Simulation summary

## Li2EuSiO4 (I-42m, tetragonal)
r²SCAN results
net moment: 0.88 μB per atom

## ScBe5 (P6/mmm, hexagonal)
r²SCAN results
net moment: 0.00 μB per atom

## Ba2PdTeO6 (I4/m, tetragonal)
r²SCAN results
net moment: 0.00 μB per atom

## VMoO4F3 (Cmc2_1, orthorhombic)
r²SCAN+rVV10 results
net moment: 0.00 μB per atom

## Ba2YGaTe5 (P-1)
r²SCAN results
net moment: 0.00 μB per atom

## NaNi2S3 (R-3m)
r²SCAN+rVV10 results
net moment: 0.00 μB per atom

## LiScNi6C2 (Fm-3m, cubic)
GGA-PBE results
net moment: 0.07 μB per atom

## RbCuCrF6 (C2)
r²SCAN+rVV10 results
net moment: 0.00 μB per atom

## TlF (Pbcm, orthorhombic)
GGA-PBE results
net moment: 0.00 μB per atom

## LaZnSbO (P4/nmm, tetragonal)
GGA-PBE results
net moment: 0.00 μB per atom

## TlSbSe2 (P4/mmm)
r²SCAN+rVV10 results
net moment: 0.00 μB per atom

## MgH2SO4F2 (C2/c, monoclinic)
r²SCAN+rVV10 results
net moment: 0.00 μB per atom

## KPdF3 (Pm-3m, cubic)
r²SCAN results
net moment: 0.40 μB per atom

## ordered VGa2.5Al0.5 (P4/mmm, tetragonal)
r²SCAN results
net moment: 0.00 μB per atom

## Ta2AsTe2 (R-3m, rhombohedral)
r²SCAN+rVV10 results
net moment: 0.00 μB per atom

## RbY2H7 (P-3m1, trigonal)
GGA-PBE results
net moment: 0.00 μB per atom